Calculated properties

phosphorus-doped γ-InSe, R3m, with P substituting for 3.12% of the Se atoms (5.3×10²⁰ /cm³), bulk layered material, dopants in the neutral charge state, periodically repeated, on the site beside 3 In below the midplane of its layer (along z), pristine-host r2SCAN+rVV10 cell, 3m point symmetry, without SOC / HSE06 on r2SCAN+rVV10 geometries (remark: not checked against measurements; another form is close in energy, and other methods may prefer it) / rms hole–defect scattering matrix element of the dopant multiplied by supercell volume Ω, for q = 0.52 Å⁻¹ at 0.36 eV from the valence band maximum 250 eV Å³
SiGe:Be (F-43m, [Be] = 1.5×10²¹ cm⁻³, 6.25% of the Ge sublattice), atomically ordered alloy, neutral dopants on a regular lattice, r2SCAN cell of the dopant-free crystal, SOC off / HSE06 on r2SCAN geometries (remark: not checked against measurements) / rms hole–defect scattering matrix element of the dopant multiplied by supercell volume Ω, for q = 0.80 Å⁻¹ at 0.36 eV from the valence band maximum 100 eV Å³